First-principles data

DFT (PBEsol) gives HfW2CN2 (space group P3m1) (at 6 GPa) a density of states within about 0.2 eV of the Fermi energy of 0.423 states/eV per atom. revPBE predicts that Ti<sub>2</sub>CuAl (space group Pmmm) has a density of states within about 0.2 eV of the Fermi energy of 1.002 states/eV per atom.